Task: estimate the DFT (PBEsol) result for CuSiAsSe (R3m).
Answer: volume per atom 20.4 Å³ per atom

Task: estimate the r2SCAN meta-GGA result for lutetium nickel silicide (LuNi2Si2) (I4/mmm, tetragonal) (uniaxial [100] strain of -2%).
Answer: volume per atom 14.1 Å³ per atom